According to r²SCAN, Ag [Fm-3m] (-1.5% biaxial strain in the (110) plane) has a density ρ of 10.52 g cm⁻³, a nearest-neighbor distance averaged over all atoms of 2.859 Å, a shortest bond length from Ag to its first coordination sphere of 2.859 Å, a maximum distance from Ag to its first-shell neighbors of 2.947 Å and an out-of-plane strain ε_⊥ for the (110) orientation of 1.535 %. Measurements on unstrained Ag (Fm-3m) find a density of 10.49 g/cm³ (at STP).

According to r²SCAN, SrCuTeO6 [P-31c] has a density ρ of 5.101 g cm⁻³, a nearest-neighbor distance averaged over all atoms of 1.990 Å, a lattice parameter along the a axis of 5.102 Å and a unit-cell edge length c of 10.82 Å.